DFT results

Fe4Pd3Pt2 in Imm2; HISS (remark: doubtful: it includes the strain energy of another functional's geometry); ΔH_mix relative to Fe4Pd5 (I4/mmm) and Fe4Pt5 (I4/mmm) -44.88 meV atom⁻¹